Computed values

compound & symmetry & system & functional & remark & result \\
\hline
WMoAl$_2$ & P4mm & (110) surface, film thickness 6.8 Å & DFT-HSE06 & - & density of states within about 0.2 eV of the Fermi level 0.497 states/eV per atom \\
MnZn$_6$Ga$_6$ & C2/m & - & DFT-PBEsol & - & volume 15.3 Å³/atom \\
Hf$_2$Au$_3$ & P4/nmm & (001) surface, film thickness 14.9 Å & DFT (LDA) & - & work function 4.10 eV \\
Sr$_2$Ag$_3$Zn$_4$Sn & P$\bar{4}$m2 & - & DFT-PBEsol & doubtful: it relaxed to a cell whose proportions differ from the given one's by over 8% & density of states within about 0.4 eV of the Fermi level 0.451 states/eV per atom \\